Calculated properties

Cs2TiBr6 (space group Fm-3m) was studied in r2SCAN+rVV10, where its effective mass of electrons equals 3.10 m_0.
ordered Rb0.5K1.5TeO3 (space group P-3, no. 147) was studied in r2SCAN, where its effective mass of electrons equals 1.20 m_0.
Within r2SCAN, BaCa2Y6O12 (space group P-6, no. 174) is found to have an effective mass of electrons of 0.75 m_0.
Within r2SCAN+rVV10, Cs2LiLaI6 (space group P-3m1) is found to have an effective mass of electrons of 1.80 m_0.
C7H5N3S2 (space group P21/c, no. 14) was studied in r2SCAN+rVV10, where its effective mass of electrons equals 2.80 m_0.
C10H10Cl2N6O2Zn (space group P21/m, no. 11) was studied in r2SCAN+rVV10, where its effective mass of electrons equals 3.00 m_0.
Cs2AgBr7 (space group I4/mmm, no. 139) was studied in r2SCAN+rVV10, where its effective mass of electrons equals 0.21 m_0.
AcFeN3 (space group C2/m, no. 12) was studied in r2SCAN, where its effective mass of electrons equals 2.70 m_0.
Within r2SCAN+rVV10, Ba4Ge2Te5Se3 (space group P1) is found to have an effective mass of electrons of 0.62 m_0.
Within r2SCAN+rVV10, PbGe3S4 (space group Pm, no. 6) is found to have an effective mass of electrons of 0.83 m_0.
Within r2SCAN+rVV10, C8H24Cl6N2Re (space group Fm-3m, no. 225) is found to have an effective mass of electrons of 48.00 m_0.
BaSb2B2O7 (space group R32, no. 155) was studied in r2SCAN, where its effective mass of electrons equals 0.68 m_0.
Within r2SCAN+rVV10, VOF3 (space group Cm, no. 8) is found to have an effective mass of electrons of 47.00 m_0.
RbNd2CuSeS3 (space group Cmcm, no. 63) was studied in r2SCAN+rVV10, where its effective mass of electrons equals 0.67 m_0.
Within r2SCAN, La3CoGaS7 (space group P63) is found to have an effective mass of electrons of 8.70 m_0.
Within r2SCAN+U+rVV10, C4H6FeO6 (space group P212121) is found to have an effective mass of electrons of 17.00 m_0.